Relaxed structures from a DFT study of the gas-phase protolysis Ti(NH2)3F + NH3 → Ti(NH2)4 + HF

They can include metastable forms and fragments. Learned potentials proposed many of the starting structures.

The reactants' complex (1 F, 9 H, 4 N and 1 Ti atoms, singlet), relaxed in ωB97X-D3(BJ):
15
pbc="F F F"
Ti 0.413 -0.139 0.232
F 1.809 -0.721 -0.768
N -1.078 -1.32 0.452
H -1.929 -1.35 -0.091
H -1.158 -1.929 1.254
N 0.063 1.743 0.258
H -0.585 2.261 -0.317
H 0.428 2.338 0.989
N 1.234 -0.341 1.921
H 2.179 -0.685 2.031
H 0.824 -0.133 2.822
N -0.488 0.062 -1.935
H -1.433 0.407 -2.057
H 0.146 0.67 -2.443
H -0.426 -0.863 -2.348
